First-principles data

h-boron nitride, carbon substitutional on nitrogen / r2SCAN+rVV10 / unpaired electrons (charge 0): 1 / unpaired electrons (charge -1): 0.0 / local moment on the C atom (charge 0, in its PAW sphere): 0.31 μB
cubic diamond (carbon), titanium at an interstitial site / r²SCAN (remark: the spin is unsure; a lower state may be missing) / unpaired electrons (charge +2): 0.0 / unpaired electrons (charge +1): 1 / unpaired electrons (charge 0): 0.0 / unpaired electrons (charge -1): 1 / unpaired electrons (charge -2): 0.0 / local moment on the Ti atom (charge +1, in its PAW sphere): 0.25 μB